Calculated properties

Calculations on a nearest-neighbor Hf_La–O_i pair in A-La2O3 (charge 0, spin 1/2, about Cs symmetry, nucleus: La with 7 O at 2.33 to 2.92 Å, 5.27 Å from the atom with the most spin) with DFT-HSE06 (remark: this charge is never the stable one) yield a N↑ − N↓ in the atom's Voronoi cell of 0.000 electrons.
Calculations on a nearest-neighbor Au_Si–Se_Si pair in diamond cubic Si (charge 0, spin 1/2, about Cs symmetry, nucleus: Si with 4 Si at 2.35 to 2.36 Å, 5.82 Å from the atom with the most spin, mean of 2 alike) with PBEsol on HSE06 geometries (remark: not a gapped ground state in this method; sensitive to the k-mesh) yield a N↑ − N↓ in the atom's Voronoi cell of 0.014 electrons.